First-principles data

RPBE//rev-vdW-DF2 run on Mo(cyclo[CCHCHCHCHCH]) adsorbed on Mo(321) precovered with 7.2 C per nm², slab cell with a surface area of 1.11 nm² (remark: the same calculation in rev-vdW-DF2 missed its lab check on clean surfaces; the surface itself rearranges; the layer rearranges into a higher form than its reference, and a lower one may exist) finished: formation energy (against Mo(s), CH4(g) and H2(g)) = 6.82 eV, change in adsorption energy from the clean surface (positive if weaker) = 0.00 eV
PBEsol on r2SCAN+rVV10 geometries run on Sn-substituted rutile TiO₂ (4 Sn_Ti per 8-f.u. cell), Cm (No. 8), one SQS, σij = 0, ideal rutile frame with a ≤ b (remark: not checked against measurements) finished: mean Born effective charge of O along a = -2.53 e, mean Born effective charge of O along b = -2.53 e, mean Born effective charge of O along c = -2.96 e
rev-vdW-DF2//r2SCAN+rVV10 run on HfO₂(1̄11) (monoclinic phase, bare surface), ligand transfer O* + PCl3 → O-PCl2* + Cl*, which hands Cl to a top Hf atom (originally bonded to 6 O), 1.31 nm² slab cell (remark: not checked against measurements; the ligand ends on another atom) finished: activation barrier (from the adsorbed state) = 0.04 eV, transition-state energy (relative to the separated reactants) = -0.85 eV, reverse barrier = 1.60 eV, overall barrier (largest rise from any state to a later one) = 0.04 eV
rev-vdW-DF2 run on β-Si3N4(0001) with 6.0 NH2 and 6.0 NH per nm², band of the symmetric N-H stretch of NH2 bonded to Si (one mode per cell) at the reacting site before the step N-MoF5* + NH3 → N-MoF4(NH2)* + HF (earlier: MoF6 binds at N-H and loses F as HF; one surface proton had also moved), 1.5 nm² cell (remark: not checked against measurements) finished: infrared intensity (per cell, field normal to the surface) = 5.5 km/mol
ωB97X-D3(BJ) run on reactant complex of the gas-phase reaction CoCp(CO) + Si(OH)2(OSiH3)2 → CoH(OSi(OH)(OSiH3)2)Cp(CO), triplet; second reactant: a molecular model of a geminal silanol; surface modeled: silica finished: H-O distance (bond that the reaction breaks) = 0.96 Å, H-O Mayer bond order (bond that the reaction breaks) = 0.90, Co-H distance (bond that the reaction forms) = 2.69 Å, Co-H Mayer bond order (bond that the reaction forms) = 0.02, Co-O distance (bond that the reaction forms) = 2.24 Å, Co-O Mayer bond order (bond that the reaction forms) = 0.18
DFT-PBEsol run on wurtzite-type Al₀.₇₅Sc₀.₂₅N with calcium substituted on 2.08% and hafnium on 2.08% of the cation sites, stress-free, Al₃₄Sc₁₂HfCaN₄₈ SQS supercell, one configuration finished: static permittivity perpendicular to c (at fixed strain) = 9.82, static permittivity along c (at fixed strain) = 13.21
r2SCAN+rVV10 run on 180° DW on (314̄0) in wurtzite-type BN, an IDB* broken by a kink at every 3.5 cells, which steps forward by shifting these kinks along, with both directions across the polar axis strained by +4% (remark: not checked against measurements) finished: wall energy = 766 mJ/m², barrier for the whole wall to move one step = 443.9 mJ/m², field that removes the barrier for the whole wall to move at 0 K = 62 MV/cm, change in polarization across the wall = 403.4 μC/cm²
RPBE run on Ir (Fm-3m), in compression along [110], other stresses relaxed (remark: not checked against measurements; in r2SCAN an instability sets in before the peak) finished: ideal compressive strength (first peak of the true stress) = 176.0 GPa, engineering compressive strain at the peak stress = 17.5 %
HSE06 on r2SCAN geometries run on a-InGaZnO (In:Ga:Zn = 5:1:3), O atom (bonded to 3 In and 1 Zn at 1.99 to 2.25 Å), pristine, quenched model 4 (remark: such values missed their lab check; a learned potential made the glass) finished: quadrupole coupling C_Q of ¹⁷O = -1.66 MHz
PBE0-D3(BJ)/SMD//B3LYP-D4 with no outer waters run on aqueous conversion of [Al(C2H5O7P2)(H2O)4] (octahedral, singlet, ligand bound by 2 phosphoryl O, protonated at alcohol O and phosphoryl O) to [Al(C2H6O7P2)(OH)(H2O)4] (octahedral, singlet, ligand bound by 1 phosphoryl O, protonated at alcohol O and phosphoryl O ×2), balanced by liquid water; ligand, in any protonation state: 1-hydroxyethane-1,1-diphosphonate (remark: not checked against measurements) finished: standard Gibbs energy change at 25 °C = 18.9 kJ/mol
HSE06 ΔSCF run on amorphous Al₂O₃ film on amorphous InGaZn₄O₇, Al atom (bonded to 5 O at 1.74 to 2.09 Å; 5.4 Å into the amorphous Al2O3 from the interface) in a stack (remark: atoms' shifts narrowly missed their lab check; one small model of the interface; the frozen core made Al's shifts 12% off in test molecules) finished: core-level Al 2p binding-energy shift (relative to the mean line inside the amorphous Al2O3) = 0.02 eV
ωB97M-V//ωB97X-D3(BJ) run on the gas-phase reaction MoCl5 + C6H5OH → Mo(OC6H5)Cl4 + HCl, second reactant: a molecular model of a phenolic hydroxyl; surface modeled: an oxidised carbon mask, or a resist (remark: not checked against measurements) finished: activation enthalpy at 298 K (from separated reactants, doublet path) = 10.8 kJ/mol